DFT results

1. BaSrTiO4 (space group I4mm), (100) surface, 3.9 Å film: GGA-PBEsol electron affinity 1.2 eV
2. GaAlNAs (space group P3m1), (112̄0) surface, 3.5 Å thin film: LDA electron affinity 3.3 eV
3. titania (TiO₂) (space group Pnma), (001) surface, 18.1 Å thin film: rSCAN electron affinity 3.9 eV [lab value: TiO2 (phase not stated): electron affinity 4 eV]
4. zirconium pentatelluride (ZrTe₅), free-standing 2D crystal: GGA-PBEsol (remark: doubtful: the k-points may have missed a band edge, or a crossing of bands) electron affinity 4.3 eV